At the PBEsol on HSE06 geometries level, the Rhᵢ defect in alpha-Al₂O₃ (R-3c, no. 167) (charge +1, spin 1, about S6 symmetry, nucleus: O with 4 Al at 1.88 to 2.09 Å and 1 Rh at 2.15 Å, 2.15 Å from the atom with the most spin, mean of 6 alike) shows an isotropic hyperfine parameter a for ¹⁷O of -33.3 MHz, an anisotropic part b of the ¹⁷O hyperfine interaction (A∥ = a_iso + 2b) of -8.18 MHz, an electric quadrupole interaction constant eQV_zz/h of O-17 of 1.78 MHz and a spin-up minus spin-down electron count in the atom's Voronoi cell of 0.093 electrons.
According to DD-PBE0 on HSE06 geometries, the Ge_Zr-Sr_Zr associate in m-ZrO₂ (charge -1, spin 1/2, about C1 symmetry, nucleus: O with 3 Zr at 2.06 to 2.14 Å, 2.71 Å from the atom with the most spin) (remark: this charge is never the stable one) has an isotropic hyperfine parameter a for ¹⁷O of -4.20 MHz, an anisotropic part b of the ¹⁷O hyperfine interaction (A∥ = a_iso + 2b) of -3.24 MHz, an electric quadrupole interaction constant eQV_zz/h of O-17 of -0.56 MHz and a spin-up minus spin-down electron count in the atom's Voronoi cell of 0.018 electrons.